Simulation summary

When tetragonal (P42/nmc) Hf0.5Zr0.5O2 with Mg on 3.12% of the cation sites, compensating vacancies on 1.56% of the O sites and uncompensated vacancies on 1.56% of the O sites (stress-free, one quasi-random Zr16Hf15MgO62 cell) is calculated with HSE06 on r2SCAN+rVV10 geometries (remark: not checked against measurements), the highest occupied level relative to that of the polar Pca2_1 phase, aligned at the anions is 0.30 eV and the conduction-band-minimum shift from the polar Pca21 phase's value, anion-aligned is 0.15 eV.
We ran ωB97M-V//ωB97X-D3(BJ) on the gas-phase dissociative ionization e⁻ + Y(NH2)(OEt)2 → Y(NH2)(OEt) + OEt⁺ (rearranged) + 2 e⁻ (remark: not checked against measurements) and found that its thermodynamic threshold energy at 0 K is 11.10 eV.
We ran r2SCAN on r2SCAN+rVV10 geometries on a C atom (bonded to 3 H and N; one of 2 alike) of intact adsorbed HNMe2 on HfO2(001) (monoclinic, hydroxylated, bridging OH at 7.6 nm⁻²) (areal coverage of 0.95 per square nanometer) and found that its ground-state Bader charge of C is 0.23 e, its net Bader charge of the core-ionized carbon atom, core-hole charge included is -0.82 e, its adsorbate's uptake of Bader electrons in response to core ionisation (overstates the charge transfer) is 0.13 and its spread of initial-state C 1s binding-energy shifts over like sites (maximum minus minimum) is 0.32 eV.
We ran DFT (PBEsol) on the band of the bend of CH bonded to two C and two Ru (one mode per cell) at the reacting site after the step RuCp2 → C10H9Ru* + H* (RuCp2 dissociates at a C-H bond of a ring) on Ru(0001) with 0.25 ML of O in hcp hollows, (2×2) (in-plane cell area of 1.0 nm²) (remark: not checked against measurements; the product may have lower forms) and found that its IR intensity per cell with the field normal to the surface is 8.1 km/mol.
When the reaction ScCp2Cl* → ScCpCl* + (Cp)* on Al/Sc-terminated Al3Sc(111) precovered with 10.3 Sc per nm² (in-plane cell area 2.03 nm²) is calculated with harmonic transition-state theory on RPBE//rev-vdW-DF2 (remark: the program warned about an electronic state; an adsorbed state may be short-lived; it may split as it lands; DFT didn't follow the whole path; may be too fast, as any rise to the separated fragments isn't counted), the base-10 logarithm of the forward reaction rate constant in s⁻¹ at 200 °C is 7.1, the base-10 logarithm of the forward reaction rate constant in s⁻¹ at 300 °C is 8.1 and the base-10 logarithm of the forward reaction rate constant in s⁻¹ at 400 °C is 8.9.
We ran DD-r2SCAN on Sc incorporated on the Ge sublattice in rutile GeO2 (M_tot = 1 μ_B at q = 0, M_tot = 0 μ_B at q = -1) (remark: such values missed their lab check) and found that its Eem^vert (e⁻ capture, initial q = 0) is 2.62 eV and its optical ionization energy (vertical) for hole detrapping from charge 0 is 2.38 eV.
When the metathesis reaction MoOF4 + BCl3 → MoOClF3 + BCl2F in the gas phase is calculated with transition-state theory with Eckart tunneling on r2SCAN-D4//ωB97X-D3(BJ) (remark: not checked against measurements), the log10 k_HPL at 100 °C (k in cm³/molecule/s) is -16.3, the log10 k_HPL at 200 °C (k in cm³/molecule/s) is -16.0, the log10 k_HPL at 300 °C (k in cm³/molecule/s) is -15.7 and the log10 k_HPL at 400 °C (k in cm³/molecule/s) is -15.5.
We ran PBEsol on HSE06 geometries on an O monovacancy next to W incorporated on the Hf sublattice in ordered Hf0.5Zr0.5O2 in Pc (polar orthorhombic phase, Hf and Zr in alternate (001) planes, charge -1, spin 1/2, on the O site with 1 Hf and 2 Zr at a mean 2.11 Å, about C1 symmetry, nucleus: O with 2 Zr at 2.10 to 2.17 Å, 1 Hf at 2.18 Å and 1 W at 2.28 Å, 2.28 Å from the atom with the most spin) (remark: this charge is never the stable one; the ground state is unsure) and found that its ¹⁷O Fermi contact term is -2.85 MHz, its anisotropic part b of the ¹⁷O hyperfine interaction (A∥ = a_iso + 2b) is -3.17 MHz, its e²qQ/h for ¹⁷O is -2.39 MHz and its integrated spin magnetization in the atom's Voronoi volume is 0.030 electrons.